Calculated properties

vdW-DF2 predicts that TlAsGe2N4 in I-4 has a calculated band gap of 0.00 eV.
r2SCAN gives TaNbCN in P4/mmm (+1.5% uniaxial deformation along [001]) a mean transverse strain of -0.257 %.
PBE predicts that Tb6Co5In2Ga15 in C2/m has a lattice constant a of 15.63 Å, a lattice constant b of 4.251 Å, a lattice constant c of 15.58 Å and a β of the conventional cell of 102.9 °.
r2SCAN gives Ru2Ni in P4/nmm ((100) plane strained biaxially by +2%) a volume of 13.0 Å³/atom.
PBE gives LiCuH2 in P63/mmc a calculated band gap of 0.00 eV.
SevenNet-l3i5 (machine-learned potential) predicts that ZrMoSe2Te2 in Pm (remark: doubtful: it includes the strain energy of another functional's geometry) has a formation energy of -0.64 eV/atom.
PBE gives paraelectric LiTaO3 a calculated band gap of 3.26 eV. Measurements on LiTaO3 (R3c) find a band gap of 4.7 eV.
PBE+D3(BJ) predicts that ordered ZnS0.75Se0.25 in P3m1 (remark: without LO-TO splitting) has a highest zone-center phonon frequency of 361 cm-1.